With optB88-vdW//rev-vdW-DF2, we obtain for the reaction CHCHCC* → C2H2* + C2* on Mo(111) (remark: the same calculation in rev-vdW-DF2 missed its lab check) an energy barrier for the surface reaction from the adsorbed initial state of 0.57 eV.
With rev-vdW-DF2, we obtain for the reaction Ru(CH2CHCHCH2)(PhEt)* → Ru(CH2CHCHCH2)* + PhEt* on Ru(0001) precovered with 7.5 H per nm² (1.59 nm² cell, PhEt: ethylbenzene) (remark: this method missed its lab check on clean surfaces' barriers; the barrier may be far too high, as the path may not begin at the reactant's lowest pose) an energy barrier for the surface reaction from the adsorbed initial state of 0.40 eV, a transition-state energy referenced to the vapor-phase reactant of -2.74 eV and a change in apparent activation energy relative to the clean surface, both measured from the gas phase of 0.53 eV.
With RPBE//rev-vdW-DF2, we obtain for the step c-[C(CH3)(SiH3)CHCHCHCH](ad) → c-[C(CH3)(SiH2)CHCHCHCH](ad) + H(ad) on the Si-terminated (011) facet of PtSi (b < a < c) (remark: the barrier may be too low, as DFT didn't follow the whole path) an energy barrier for the surface reaction from the adsorbed initial state of 0.42 eV and a transition-state energy referenced to the vapor-phase reactant of -0.02 eV.
With rev-vdW-DF2, we obtain for the loss of one H atom from adsorbed CHNH to the Co/Si-terminated CoSi2(110) surface, leaving CNH* and H* (remark: this method missed its lab check) an energy barrier for the surface reaction from the adsorbed initial state of 1.32 eV.
Calculations on CCF3(ads) → CCF2(ads) + F(ads) on the Ir(111) surface with r2SCAN+rVV10//rev-vdW-DF2 (remark: the same calculation in rev-vdW-DF2 missed its lab check) yield an energy barrier for the surface reaction from the adsorbed initial state of 1.17 eV.
Calculations on HCOOH* → HCOO* + H* on Rh(111) precovered with 4.0 CH3C/nm² (periodic surface cell of 1.01 square nanometres) with r2SCAN+rVV10//rev-vdW-DF2 (remark: the same calculation in rev-vdW-DF2 missed its lab check on clean surfaces' barriers; the slab's lower magnetic state isn't used) yield an energy barrier for the surface reaction from the adsorbed initial state of 0.25 eV, a reverse reaction barrier with respect to separately adsorbed products of 1.05 eV and a change in apparent activation energy relative to the clean surface, both measured from the gas phase of -0.14 eV.
With RPBE//rev-vdW-DF2, we obtain for the reaction Mo((CH3)3CNH)((CH3)3CN)(NH2)* → Mo((CH3)3CN)(NH2)* + (CH3)3CNH* on Mo/N-terminated β-Mo2N(001) (remark: the program warned about an electronic state) an energy barrier for the surface reaction from the adsorbed initial state of 0.51 eV.
With rev-vdW-DF2, we obtain for SiFI2* dissociation into SiI2* and F* on the Si-terminated C49-TiSi2(021) surface (a < c < b) (remark: this method missed its lab check; the surface itself rearranges; only an estimate, as no saddle converged) an energy barrier for the surface reaction from the adsorbed initial state of 0.59 eV.